Simulation summary

When the reaction SiMe(NMe2)3 → SiMe(NMe2)2* + NMe2* (SiMe(NMe2)3 = tris(dimethylamino)(methyl)silane) on amorphous HfO2 surface bearing 6.7 OH groups per nm² (surface cell area 1.19 nm², p = 10 Pa) is calculated with transition-state theory on HSE06-D3(BJ)//r²SCAN+rVV10 (remark: r2SCAN+rVV10 missed its lab check on sticking probabilities; one patch of a glass that a learned potential made; with estimated vibrations), the log10 of the rate constant of the reaction from the adsorbed state in s⁻¹ (250 °C) is -4.1.
We ran transition-state theory on optB88-vdW//r²SCAN+rVV10 on the reaction Ru(C6H6)(chd) → Ru(chd)* + C6H6* (Ru(C6H6)(chd) = (benzene)(1,3-cyclohexadiene)ruthenium) at a full inhibitor layer of acetic acid (bound by AcOH → C2H3O2* + ½ H2; 5.6 per nm²) on clean TiN(100) surface (surface cell area 1.78 nm², p = 10 Pa) (remark: not checked against measurements; from a constrained structure, not a true saddle; with estimated vibrations) and found that its log10 of the rate constant of the reaction from the adsorbed state in s⁻¹ (250 °C) is -45.3.
We ran transition-state theory on rev-vdW-DF2//r²SCAN+rVV10 on the reaction MoCl5 → MoCl4* + Cl* at a full inhibitor layer of acetic acid (bound by AcOH + OH* → C2H3O2* + H2O; 4.5 per nm²), less one molecule per cell, on monoclinic ZrO2(-111), hydroxylated (4.5 bridging OH per nm²) (surface cell area 1.33 nm², p = 10 Pa) (remark: not checked against measurements; a higher saddle may lie on the way; an unconfirmed saddle; with estimated vibrations) and found that its log10 of the rate constant of the reaction from the adsorbed state in s⁻¹ (400 °C) is 7.4.
We ran transition-state theory on optB88-vdW//r²SCAN+rVV10 on the reaction triazole → C2H3N3* (with its ring open; triazole = 1,2,4-triazole) on clean ruthenium (0001) surface (surface cell area 1.01 nm², p = 10 Pa) (remark: r2SCAN+rVV10 missed its lab check on sticking probabilities; with estimated vibrations) and found that its log10 of the rate constant of the reaction from the adsorbed state in s⁻¹ (250 °C) is 9.8.
We ran transition-state theory on ωB97M-V//r²SCAN+rVV10 on the reaction [C4H7O2]* + HfCl4 → Cl* + [C4H7O2]HfCl3 at a full inhibitor layer of butanoic acid (bound by nPrCOOH + OH* → C4H7O2* + H2O; 3.4 per nm²), less one molecule per cell, on amorphous SiO2 with 4.1 OH per nm² (1.45 nm² cell, gas at 10 Pa) (remark: not checked against measurements; a higher saddle may lie on the way; an unconfirmed saddle; one patch of a glass that a learned potential made; the slab has a lower form; with estimated vibrations) and found that its log10 of the rate constant of the reaction from the adsorbed state in s⁻¹ (250 °C) is -5.9.
When the reaction [C2H3O2]* + AlMe3 → Me* + [C2H3O2]AlMe2* (AlMe3 = trimethylaluminium) at a full inhibitor layer of acetic acid (bound by AcOH + OH* → C2H3O2* + H2O; 5.4 per nm²) on amorphous Al2O3 surface bearing 7.2 OH groups per nm² (surface cell area 1.11 nm², p = 10 Pa) is calculated with transition-state theory on rev-vdW-DF2//r²SCAN+rVV10 (remark: not checked against measurements; from a constrained structure, not a true saddle; one patch of a glass that a learned potential made; the reference layer relaxed to a lower form; the slab has a lower form; with estimated vibrations), the log10 of the rate constant of the reaction from the adsorbed state in s⁻¹ (250 °C) is -7.9.
When the reaction O-H* + MoO2Br2 → O-MoOBr2(OH)* on amorphous WO3 with 4.1 OH per nm² (a model of tungsten's native oxide) (1.46 nm² cell, gas at 10 Pa) is calculated with transition-state theory on rev-vdW-DF2//r²SCAN+rVV10 (remark: this method missed its lab check on sticking probabilities; a lower path may exist; one patch of a glass that a learned potential made; with estimated vibrations), the log10 of the rate constant of the reaction from the adsorbed state in s⁻¹ (250 °C) is 7.9.
We ran transition-state theory on optB88-vdW//r²SCAN+rVV10 on the reaction HfCp(NMe2)3 → Hf(C5H5)(NMe2)2* + NMe2* (HfCp(NMe2)3 = (cyclopentadienyl)tris(dimethylamido)hafnium) at a full inhibitor layer of butyl(dimethylamino)dimethylsilane (bound by SiMe2(nBu)(NMe2) → SiC8H20N* + ½ H2; 1.3 per nm²) on clean copper (111) surface (surface cell area 1.48 nm², p = 10 Pa) (remark: not checked against measurements; the inhibitors move aside, over an unknown barrier; with estimated vibrations) and found that its log10 of the rate constant of the reaction from the adsorbed state in s⁻¹ (250 °C) is -7.3.
We ran transition-state theory on optB88-vdW//r²SCAN+rVV10 on the reaction O-H* + Ru(EtCp)2 → O-Ru(EtCp)* + EtCpH (Ru(EtCp)2 = bis(ethylcyclopentadienyl)ruthenium) at a full inhibitor layer of butanethiol (bound by BuSH + OH* → C4H9S* + H2O; 2.7 per nm²) on amorphous TiO2 surface bearing 4.1 OH groups per nm² (surface cell area 1.46 nm², p = 10 Pa) (remark: not checked against measurements; an unconfirmed saddle; one patch of a glass that a learned potential made; with estimated vibrations) and found that its log10 of the rate constant of the reaction from the adsorbed state in s⁻¹ (250 °C) is -9.1.
When the reaction [C4H9S]* + HfCl4 → Cl* + [C4H9S]HfCl3* at a full inhibitor layer of butanethiol (bound by BuSH + OH* → C4H9S* + H2O; 3.1 per nm²), less one molecule per cell, on amorphous Ta2O5 surface bearing 4.7 OH groups per nm² (surface cell area 1.27 nm², p = 10 Pa) is calculated with transition-state theory on rev-vdW-DF2//r²SCAN+rVV10 (remark: not checked against measurements; an unconfirmed saddle; one patch of a glass that a learned potential made; the slab has a lower form; with estimated vibrations), the log10 of the rate constant of the reaction from the adsorbed state in s⁻¹ (250 °C) is 5.4.
When the reaction N-H* + PH2(tBu) → N-PH(tBu)* + H2 (PH2(tBu) = (tert-butyl)phosphine) on amorphous Si2N2O with 1.7 NH2, 3.4 OH and 3.4 NH per nm² (1.18 nm² cell, gas at 10 Pa) is calculated with transition-state theory on ωB97M-V//r²SCAN+rVV10 (remark: r2SCAN+rVV10 missed its lab check on sticking probabilities; its edge-sharing tetrahedra may be unusually reactive; one patch of a glass that a learned potential made; the slab has a lower form; with estimated vibrations), the log10 of the rate constant of the reaction from the adsorbed state in s⁻¹ (250 °C) is -12.0.
When the reaction ethanedithiol → C2H5S2* + H* (by S-H scission, opening one of the surface's Si-N bonds; ethanedithiol = 1,2-ethanedithiol) on amorphous Si3N4 film surface with NH2 and NH site densities of 4.3 and 4.3 nm⁻², respectively (surface cell area 1.16 nm², p = 10 Pa) is calculated with transition-state theory on HSE06-D3(BJ)//r²SCAN+rVV10 (remark: r2SCAN+rVV10 missed its lab check on sticking probabilities; a lower path may exist; its edge-sharing tetrahedra may be unusually reactive; one patch of a glass that a learned potential made; the slab has a lower form; with estimated vibrations), the log10 of the rate constant of the reaction from the adsorbed state in s⁻¹ (250 °C) is 5.3.
When the reaction Si-H* + HfI4 → Si-HfI3* + HI on Si(100)-2×1:H, with a single H on every dimer atom (surface cell area 1.18 nm², p = 10 Pa) is calculated with transition-state theory on rev-vdW-DF2//r²SCAN+rVV10 (remark: this method missed its lab check on sticking probabilities; with estimated vibrations), the log10 of the rate constant of the reaction from the adsorbed state in s⁻¹ (250 °C) is -3.4.
We ran transition-state theory on rev-vdW-DF2//r²SCAN+rVV10 on the reaction O-H* + HfCl4 → O-HfCl3* + HCl at a full inhibitor layer of 3-hexyne (bound by hexyne + H* → C6H11*; 2.7 per nm²) on a-MoO3 with 4.1 OH/nm² (Mo native oxide model) (surface cell area 1.46 nm², p = 10 Pa) (remark: not checked against measurements; from a constrained structure, not a true saddle; one patch of a glass that a learned potential made; the products lie above the transition state; with estimated vibrations) and found that its log10 of the rate constant of the reaction from the adsorbed state in s⁻¹ (250 °C) is 5.3.
When the reaction [C5H4N]* + MoO2Cl2 → Cl* + [C5H4N]MoO2Cl* at a full inhibitor layer of pyridine (bound by pyridine → C5H4N* + H*; 3.8 per nm²) on bare TiSi2(001) in the C54 phase (surface cell area 1.57 nm², p = 10 Pa) is calculated with transition-state theory on rev-vdW-DF2//r²SCAN+rVV10 (remark: not checked against measurements; from a constrained structure, not a true saddle; the adsorbed precursor is ionized, so this holds only at about one per cell; the slab has a lower form; with estimated vibrations), the log10 of the rate constant of the reaction from the adsorbed state in s⁻¹ (400 °C) is 3.4.
We ran transition-state theory on optB88-vdW//r²SCAN+rVV10 on the reaction Mo(CO)6 → Mo(CO)5* + CO* at a full inhibitor layer of butylphosphonic acid (bound by BuPO3H2 → PC4H10O3* + ½ H2; 5.4 per nm²), less one molecule per cell, on clean tungsten (110) surface (surface cell area 1.48 nm², p = 10 Pa) (remark: not checked against measurements; a higher saddle may lie on the way; from a constrained structure, not a true saddle; the inhibitors move aside, over an unknown barrier; the reference layer relaxed to a lower form; with estimated vibrations) and found that its log10 of the rate constant of the reaction from the adsorbed state in s⁻¹ (250 °C) is -18.1.
When the reaction [C6H17N2Si]* + Mo(cht)(CO)3 → [C6H17N2Si]Mo(cht)(CO)2* + CO (Mo(cht)(CO)3 = tricarbonyl(cycloheptatriene)molybdenum) at a full inhibitor layer of bis(dimethylamino)dimethylsilane (bound by SiMe2(NMe2)2 → SiC6H17N2* + ½ H2; 2.0 per nm²) on clean molybdenum (110) surface (surface cell area 1.54 nm², p = 10 Pa) is calculated with transition-state theory on rev-vdW-DF2//r²SCAN+rVV10 (remark: not checked against measurements; an unconfirmed saddle; with estimated vibrations), the log10 of the rate constant of the reaction from the adsorbed state in s⁻¹ (250 °C) is -6.2.
When the reaction Ru(tmm)(CO)3 → C7H5O3Ru* + H* (by C-H scission; Ru(tmm)(CO)3 = tricarbonyl(trimethylenemethane)ruthenium) at a full inhibitor layer of acetic acid (bound by AcOH + OH* → C2H3O2* + H2O; 5.7 per nm²) on wurtzite-structure (B4) CoO(0001) with 5.7 bridging OH per nm², standing in for the native oxide of cobalt (surface cell area 1.40 nm², p = 10 Pa) is calculated with transition-state theory on HSE06-D3(BJ)//r²SCAN+rVV10 (remark: not checked against measurements; from a constrained structure, not a true saddle; with estimated vibrations), the log10 of the rate constant of the reaction from the adsorbed state in s⁻¹ (250 °C) is -20.7.
When the reaction N-H* + Ru(EtCp)(dmpd) → N-Ru(dmpd)* + EtCpH (Ru(EtCp)(dmpd) = (2,4-dimethylpentadienyl)(ethylcyclopentadienyl)ruthenium) on AlN(0001) slab in which three of every four top aluminum atoms carry NH2 and the fourth carries NH3 (surface cell area 1.00 nm², p = 10 Pa) is calculated with transition-state theory on HSE06-D3(BJ)//r²SCAN+rVV10 (remark: r2SCAN+rVV10 missed its lab check on sticking probabilities; crowded by its periodic images; the polar slab has an unscreened field; with estimated vibrations), the log10 of the rate constant of the reaction from the adsorbed state in s⁻¹ (250 °C) is -22.9.